ωB97M-V/SMD//B3LYP-D4 with no outer waters and a literature proton hydration energy gives the dissociation of [MoOF(OH)3(H2O)]⁻ into [MoOF(OH)4]²⁻ and H⁺ in water (remark: this method missed its lab check; the method's mean absolute error on like measurements is 4.1 log units) a pKa at 25 °C of 14.5 and a standard Gibbs energy of reaction at 25 °C of 82.5 kJ/mol.
r2SCAN-D4/SMD//B3LYP-D4 with 12 explicit outer waters gives the aqueous equilibrium [Y(C5H7O2)(H2O)6]²⁺ ⇌ [Y(C5H7O2)(OH)(H2O)5]⁺ + H⁺ (ligand, in any protonation state: acetylacetonate) (remark: the same calculation in ωB97M-V/SMD missed its lab check; the method's mean absolute error on like measurements is 2.6 log units) a pKa at 25 °C of 4.7.